| Compound | Space group | Functional | Computed band-gap energy [eV] |
|---|---|---|---|
| tetragonal CuBe$_2$GaSe$_4$ | I$\bar{4}$ | HSE06 | 2.49 |
| Pt3Pb2Se2 | Cmcm | r2SCAN+rVV10 | 0.00 |
| triclinic Li$_6$Sn$_2$O$_7$ | P$\bar{1}$ | r2SCAN | 3.56 |
| tetragonal Ag$_2$ZnSiTe$_4$ | I$\bar{4}$ | DD-r2SCANH with spin-orbit coupling | 1.48 |